Computed values

Nb on the Ta site (Nb_{Ta}) in orthorhombic AgTaS₃ (space group Cmcm) (1 in every 6 substituted) was studied in MACE-MPA-0 (machine-learned potential), where its substitutional energy equals 0.12 eV.
An atomically thin sheet of rhombohedral Sb₂S₃ (space group R-3m) (1-layer) was studied in r2SCAN+D4, where its cleavage energy Ecl equals 0.24 J m-2.
Within hybrid DFT (HSE06), a (111) film of Sn (about 8 Å thick) (remark: doubtful: this k-mesh is coarse for a metal) is found to have a WF of 3.53 eV.
tetragonal Al₂NP(100) surface (space group P-4m2) (16.0 Å slab) was studied in MACE-MPA-0 (machine-learned potential), where its surface energy γ equals 0.85 J m-2.
rhombohedral SnGe₃(11-20) surface (space group R3m) (d_slab = 4.2 Å, hydrogen termination) was studied in r2SCAN+rVV10, where its EA equals 3.13 eV.
Within DFT (r2SCAN), tetragonal SrAgSF(100) surface (space group P4/nmm) (4.0 Å slab) is found to have an EA of 3.17 eV.
A neutral Nb antisite on the Ta site (Nb_{Ta}) in orthorhombic TaNbP₂ (space group Imm2) (-2% biaxial strain in the (001) plane ({001} in the parent tetragonal cell), 36-atom supercell, referenced to the pure elements) was studied in MS2 (remark: doubtful: it includes the strain energy of another functional's geometry), where its energy of formation equals -0.11 eV.
tetragonal ZrWTe₈(110) surface (space group P422) (9.1 Å slab) was studied in DFT-PBEsol, where its surface energy γ equals 0.23 J m-2.